First-principles data

- BaTa4O6 (space group P4/mmm), temperature: 300, mass of: O, mass: 32.0: Boltzmann equation in the hybrid HSE06, with O's mass set to 32 mean width of the phonons, as a share of their frequency, at 300 K by the Boltzmann equation in HSE06, with one element's mass changed 0.71 %, share of the lattice thermal conductivity that is tunnelling between modes at 300 K by the Boltzmann equation in HSE06, with one element's mass changed 1.70 %, share of the heat-carrying phonons' scattering that is by four-phonon collisions at 300 K by the Boltzmann equation in HSE06, with one element's mass changed 6.7 %, free path beyond which half of the heat is carried at 300 K by the Boltzmann equation in HSE06, with one element's mass changed 25.8 nm